Simulation summary

r²SCAN run on Zr₂IrZn₆ [P3̄m1, No. 164] finished: R(450 nm) = 51 %, R(550 nm) = 52 %, R(633 nm) = 53 %, R(650 nm) = 54 %
r²SCAN run on BaPtCuSb₂ [P4/nmm, No. 129] finished: R(450 nm) = 40 %, R(550 nm) = 36 %, R(633 nm) = 34 %, R(650 nm) = 36 %
r²SCAN run on CoPd₅As [P4/mmm, No. 123] finished: R(450 nm) = 60 %, R(550 nm) = 61 %, R(633 nm) = 60 %, R(650 nm) = 60 %
r²SCAN run on La₄Ni₂Au₅ [P2/m, No. 10] finished: R(450 nm) = 49 %, R(550 nm) = 50 %, R(633 nm) = 51 %, R(650 nm) = 52 %
r²SCAN run on ordered Ba₀.₅Ca₀.₅Mg [P4/mmm, No. 123] finished: R(450 nm) = 61 %, R(550 nm) = 57 %, R(633 nm) = 54 %, R(650 nm) = 54 %
r²SCAN run on Mg2InGa5 [Pbam] finished: R(450 nm) = 86 %, R(550 nm) = 87 %, R(633 nm) = 90 %, R(650 nm) = 90 %
r²SCAN run on Mg₈Pt₂Cu [Immm, No. 71] finished: R(450 nm) = 64 %, R(550 nm) = 60 %, R(633 nm) = 68 %, R(650 nm) = 71 %
r²SCAN run on YPd2Zn3 [P6/mmm] finished: R(450 nm) = 38 %, R(550 nm) = 64 %, R(633 nm) = 71 %, R(650 nm) = 72 %
r²SCAN run on ordered Pd₃In₀.₇₅Ga₀.₂₅ [P4/mmm, No. 123] finished: R(450 nm) = 59 %, R(550 nm) = 67 %, R(633 nm) = 68 %, R(650 nm) = 67 %
r²SCAN run on Y2Pd3P [Fmmm] finished: R(450 nm) = 45 %, R(550 nm) = 55 %, R(633 nm) = 58 %, R(650 nm) = 58 %
r²SCAN run on Ba₂PtZn₃Ga₄ [P4̄m2, No. 115] finished: R(450 nm) = 52 %, R(550 nm) = 58 %, R(633 nm) = 61 %, R(650 nm) = 62 %
r²SCAN run on SrCu2Si [Cmcm] finished: R(450 nm) = 52 %, R(550 nm) = 47 %, R(633 nm) = 52 %, R(650 nm) = 51 %